Simulation summary

With r2SCAN meta-GGA, we obtain for the polar Pca2₁ phase of HfO2 with 3.12 cat.% Te (zero stress, one Hf31TeO64 SQS supercell, best unconstrained minimum-energy path found for switching 32 f.u.) (remark: not checked against measurements) a barrier height for polarization switching of 68.7 meV per formula unit.

Calculations on polar orthorhombic ZrO2 (space group 29) with cation-site Pb at 9.38% and compensating O vacancies on 4.69% of the O sublattice (stress-free, one SQS (Zr29Pb3O61), homogeneous switching, polar layers become spacers and spacers become polar) with HSE06 on r²SCAN+rVV10 geometries (remark: not checked against measurements) yield a barrier height for polarization switching of 41.8 meV per formula unit.

With GGA-PBEsol, we obtain for polar orthorhombic ZrO2 (space group 29) with cation-site Sr at 3.12% and compensating O vacancies on 1.56% of the O sublattice (uniform switching with polar-spacer interchange, (001) film, ε_biax = -1%, one quasirandom Zr31SrO63 cell) (remark: not checked against measurements) a barrier height for polarization switching of 46.7 meV per formula unit, an energy difference between the reversed and initial states at fixed dopant positions of 23.6 meV per formula unit and a P_s = ΔP/2 along the c axis of 52.5 μC/cm².

With r²SCAN+rVV10, we obtain for the polar Pca2₁ phase of HfO2 with 6.25 cat.% Si ((111) film, ε_xx = ε_yy = 0%, single SQS cell (Hf30Si2O64), lowest unconstrained switching pathway found, 32 f.u. switched) (remark: not checked against measurements) a barrier height for polarization switching of 20.6 meV per formula unit.

Calculations on wurtzite-structure AlN with 16.7% of its cation sites occupied by B (zero stress, one Al40B8N48 SQS supercell, best unconstrained minimum-energy path found for switching 48 f.u.) with DFT-LDA (remark: not checked against measurements) yield a barrier height for polarization switching of 82.9 meV per formula unit.

Calculations on Si-doped wurtzite AlN with Si on 6.25% of cation sites and charge-compensating vacancies on 2.08% of cation sites (zero stress, one Al44Si3N48 SQS supercell, best unconstrained minimum-energy path found for switching 48 f.u.) with GGA-PBEsol (remark: not checked against measurements) yield a barrier height for polarization switching of 67.7 meV per formula unit.

With DFT-LDA, we obtain for Si-doped wurtzite AlN with Si on 18.8% of cation sites and charge-compensating vacancies on 6.25% of cation sites (no applied stress, one quasirandom Al36Si9N48 supercell, single-domain homogeneous reversal by way of the h-BN-type structure) (remark: not checked against measurements) a barrier height for polarization switching of 188.4 meV per formula unit, an energy difference between the reversed and initial states at fixed dopant positions of 12.1 meV per formula unit and a P_s = ΔP/2 along the c axis of 139.8 μC/cm².

With r²SCAN+rVV10, we obtain for polar orthorhombic (Pca21) Hf0.5Zr0.5O2 with Sc on 6.25% of the cation sites and compensating vacancies on 1.56% of the O sites ((111) film at +1% biaxial strain, one quasi-random Hf15Zr15Sc2O63 cell, lowest unconstrained path found for polarization reversal in 32 formula units) (remark: not checked against measurements) a barrier height for polarization switching of 37.5 meV per formula unit.

Calculations on Al,Ce-codoped polar orthorhombic (Pca2_1) HfO2 with Al on 6.25% and Ce on 3.12% of the cation sites and compensating vacancies on 1.56% of the O sites (cell relaxed to zero stress, single Hf29Al2CeO63 SQS, all units switched together via the tetragonal structure) with DFT-LDA (remark: not checked against measurements; the tetragonal structure is distorted) yield a barrier height for polarization switching of 52.1 meV per formula unit, an energy difference between the reversed and initial states at fixed dopant positions of 19.0 meV per formula unit and a P_s = ΔP/2 along the c axis of 49.0 μC/cm².

With r²SCAN+rVV10, we obtain for polar orthorhombic HfO2 (space group 29) with cation-site Sr at 3.12% and compensating O vacancies on 1.56% of the O sublattice (Hf31SrO63 SQS (one configuration), (111) film strained biaxially by -1%, collective polarization reversal, o-t-o path) (remark: not checked against measurements; the tetragonal structure is distorted) a barrier height for polarization switching of 69.9 meV per formula unit, an energy difference between the reversed and initial states at fixed dopant positions of 36.7 meV per formula unit, a P_s = ΔP/2 along the c axis of 51.2 μC/cm² and an out-of-plane P_s of 30.2 μC/cm².

With GGA-PBEsol, we obtain for polar orthorhombic (Pca21) ZrO2 with Y on 3.12% of the cation sites and F on 1.56% of the anion sites (stress-free, one quasi-random Zr31YO63F cell, uniform polarization reversal through the tetragonal structure) (remark: not checked against measurements) a barrier height for polarization switching of 40.7 meV per formula unit, an energy difference between the reversed and initial states at fixed dopant positions of 2.9 meV per formula unit and a P_s = ΔP/2 along the c axis of 52.4 μC/cm².

Calculations on polar orthorhombic (Pca2_1) ZrO2, Sn on 3.12% of cation sites, uncompensated O vacancies on 1.56% of O sites (fully relaxed, one Zr31SnO63 SQS, uniform shift-across (SA) switching path through Pbcm, O passing through the cation planes) with r2SCAN meta-GGA (remark: not checked against measurements) yield a barrier height for polarization switching of 134.0 meV per formula unit, an energy difference between the reversed and initial states at fixed dopant positions of 0.0 meV per formula unit and a P_s = ΔP/2 along the c axis of 67.7 μC/cm².

Calculations on the polar Pca2₁ phase of Hf0.5Zr0.5O2 with 18.8 cat.% Ti (stress-free, one SQS (Hf13Zr13Ti6O64), homogeneous switching, polar layers become spacers and spacers become polar) with GGA-PBEsol (remark: not checked against measurements) yield a barrier height for polarization switching of 42.0 meV per formula unit, an energy difference between the reversed and initial states at fixed dopant positions of -5.9 meV per formula unit and a P_s = ΔP/2 along the c axis of 48.7 μC/cm².

Calculations on wurtzite Al0.67Sc0.33N with La on 8.33% of the cation sites ((0001) film at -2% biaxial strain, one quasi-random Al28Sc16La4N48 cell, lowest unconstrained path found for polarization reversal in 48 formula units) with r2SCAN meta-GGA (remark: not checked against measurements) yield a barrier height for polarization switching of 57.2 meV per formula unit.

Calculations on polar orthorhombic (Pca21) Hf0.5Zr0.5O2 with Lu on 6.25% of the cation sites and Ta on 6.25% of the cation sites (stress-free, one quasi-random Hf14Zr14Lu2Ta2O64 cell, lowest unconstrained path found for polarization reversal in 32 formula units) with r2SCAN meta-GGA (remark: not checked against measurements; its saddle is one of uniform reversal) yield a barrier height for polarization switching of 51.7 meV per formula unit.

Calculations on polar orthorhombic ZrO2 (space group 29) with cation-site Ni at 6.25% and compensating O vacancies on 3.12% of the O sublattice (zero stress, one Zr30Ni2O62 SQS supercell, best unconstrained minimum-energy path found for switching 32 f.u.) with HSE06 on r²SCAN+rVV10 geometries (remark: not checked against measurements) yield a barrier height for polarization switching of 18.3 meV per formula unit.